Calculated properties

[r2SCAN] NaScSe2O6 (space group Pnma, No. 62): theoretical density = 3.73 g cm⁻³
[r2SCAN] AlLaGe2 (space group Cmcm, No. 63): Drude plasma frequency = 5.23 eV, √⟨v_F²⟩ = 8.17 ×10⁵ m/s, electrical resistivity times electron MFP = 16.5 ×10⁻¹⁶ Ω m², ω_p,min = 2.74 eV, ω_p,max = 7.11 eV, ρλ along the most favorable axis = 9.78 ×10⁻¹⁶ Ω m²
[r2SCAN+U] WMgLa2O6 (space group P-1, No. 2): AFM–PM transition temperature T_N = 20 K, mean-field transition temperature T_MF = 28 K, asymptotic Curie temperature = -23 K, spin-wave bandwidth = 8.4 meV, spin-wave velocity along the fastest direction = 4.2 km s⁻¹, lowest magnon velocity = 1.8 km s⁻¹
[r2SCAN+rVV10] C6H5FeO5S (space group C2/c, No. 15), iron-57 Mössbauer spectra: isomer shift at Fe nuclei relative to bcc Fe = -0.20 mm/s, iron quadrupole splitting Δ = -0.84 mm/s, V_zz at the Fe nucleus = -4.98 ×10²¹ V/m², quadrupole asymmetry parameter for iron = 0.26
[r2SCAN] Ni9CoGe2 (space group P4/mmm, No. 123): absorptive part of the interband relative permittivity at 0.5 eV = 62, absorptive part of the interband relative permittivity at 0.75 eV = 85, absorptive part of the interband relative permittivity at 1 eV = 81, absorptive part of the interband relative permittivity at 1.25 eV = 62, absorptive part of the interband relative permittivity at 1.5 eV = 44, absorptive part of the interband relative permittivity at 2 eV = 25
[r2SCAN+U] Li6CrO5Br (space group I-4m2): width of the fully spin-polarized energy window below the VBM = 1.57 eV, energy separation between the spin-up and spin-down conduction band minima = 0.88 eV
[r2SCAN] ScBiLaO2 (space group Cmcm, No. 63): La 5d electron count per atom (filled states) = 1.5, occupied La 5d band center relative to the Fermi level = -4.38 eV, La 4f electron count per atom (filled states) = 0.2, occupied La 4f band center relative to the Fermi level = -3.51 eV, Bi 6s electron count per atom (filled states) = 1.8, occupied Bi 6s band center relative to the Fermi level = -10.57 eV
[r2SCAN] Mg3IrGa (space group Pmmn): real part of the dielectric function at 633 nm = -0.26, imaginary relative permittivity (2nk) at 633 nm = 18